1. CoS2(100) [Pa-3]/Co(10-10) [P63/mmc]: r²SCAN+rVV10 interfacial work of separation 2.18 J m-2, shortest interatomic distance across the interface 2.09 Å, contact potential difference V_CPD -0.135 eV
2. Pnma BaCeO3(001) on F-43m AlSb(110): r²SCAN+rVV10 interfacial work of separation 1.77 J m-2, shortest interatomic distance across the interface 1.76 Å, interfacial dipole -1.80 eV
3. Ga2O3(0001) [R-3c]/MgTiO3(0001) [R-3]: r²SCAN+rVV10 interfacial work of separation 2.62 J m-2, shortest interatomic distance across the interface 2.09 Å, interfacial dipole 2.01 eV
4. KBr(100) [Fm-3m]/SrMg2Bi2(10-11) [P-3m1]: r²SCAN+rVV10 interfacial work of separation 0.409 J m-2, shortest interatomic distance across the interface 2.77 Å, interfacial dipole -1.45 eV